DFT results

Task: estimate the PBEsol result for a Ru₃ScSn₂(101̄0) slab (P3̄m1) (11.7 Å film).
Answer: surface energy σ 2.17 J/m²

Q: What does optPBE-vdW give for a neutral Y vacancy (6-fold site) in Y8Si3Te3Se (R-3m) (30-atom cell)?
A: The density of states N(E) averaged over approximately EF ± 0.4 eV is 0.478 states/eV per atom.